We ran CCSD(T)//ωB97X-D3(BJ) on the gas-phase dissociation Mo(dmae) → Mo + dmae (dmae: 2-dimethylaminoethoxo) (remark: not checked against measurements) and found that its bond dissociation energy at 0 K is 3.45 eV.

When the gas-phase dissociation i-C3F7 → C3F6 + F (parent molecule: heptafluoroisopropyl radical) is calculated with ωB97M-V//ωB97X-D3(BJ) (remark: not checked against measurements), the bond dissociation energy at 0 K is 2.83 eV.

We ran CCSD(T)//ωB97X-D3(BJ) on the dissociation of SiH(NH2) into Si(NH2) and H in the gas phase (remark: not checked against measurements) and found that its bond dissociation energy at 0 K is 3.20 eV.

When the dissociation of CoI(CO)3 into Co(CO)3 and I in the gas phase is calculated with PBE0-D3(BJ)//ωB97X-D3(BJ) (remark: not checked against measurements; a ground state's spin is unsure), the bond dissociation energy at 0 K is 2.42 eV.

When the gas-phase dissociation ScCl3(NHMe2) → ScCl2(NHMe2) + Cl is calculated with ωB97M-V//ωB97X-D3(BJ) (remark: not checked against measurements), the bond dissociation energy at 0 K is 5.33 eV.

When the gas-phase dissociation Hf(vinyl)Cl3 → HfCl3 + C2H3 is calculated with PBE0-D3(BJ)//ωB97X-D3(BJ) (remark: not checked against measurements), the bond dissociation energy at 0 K is 3.65 eV.

We ran PBE0-D3(BJ)//ωB97X-D3(BJ) on the dissociation of IrCl(PF3)2 into Ir(PF3)2 and Cl in the gas phase (remark: not checked against measurements) and found that its bond dissociation energy at 0 K is 4.45 eV.

When the gas-phase dissociation BH2(SiMe3) → BH2 + SiMe3 is calculated with r2SCAN-D4//ωB97X-D3(BJ) (remark: not checked against measurements), the bond dissociation energy at 0 K is 3.44 eV.

When the gas-phase dissociation GeCl2(SMe2) → GeCl2 + Me2S is calculated with ωB97M-V//ωB97X-D3(BJ) (remark: not checked against measurements), the bond dissociation energy at 0 K is 0.78 eV.

We ran ωB97M-V//ωB97X-D3(BJ) on the dissociation of SO2F2 into SO2F and F in the gas phase (remark: not checked against measurements) and found that its bond dissociation energy at 0 K is 4.52 eV.

We ran PBE0-D3(BJ)//ωB97X-D3(BJ) on the gas-phase dissociation Ir(OH)2 → Ir(OH) + OH (remark: not checked against measurements; a ground state's spin is unsure) and found that its bond dissociation energy at 0 K is 3.94 eV.

We ran PBE0-D3(BJ)//ωB97X-D3(BJ) on the dissociation of AsFBr2 into AsFBr and Br in the gas phase (remark: not checked against measurements) and found that its bond dissociation energy at 0 K is 2.73 eV.